h-BN, carbon on the nitrogen site adjacent to a boron antisite on the nitrogen site, at the measured lattice, charge +3
functional: DFT-r2SCAN
remark: such values missed their lab check, which had only other elements
initial-state B 1s binding-energy shift from the perfect crystal (one atom 2.9 Å from the defect's centre, the lower in value of 2 sorts there): 3.09 eV
initial-state B 1s binding-energy shift from the perfect crystal (one atom 2.9 Å from the defect's centre, the higher in value of 2 sorts there): 3.16 eV
initial-state B 1s binding-energy shift from the perfect crystal (one atom 3.0 Å from the defect's centre): 3.10 eV
initial-state B 1s binding-energy shift from the perfect crystal (one atom 3.3 Å from the defect's centre): 3.05 eV
initial-state B 1s binding-energy shift from the perfect crystal (one atom 3.5 Å from the defect's centre): 3.10 eV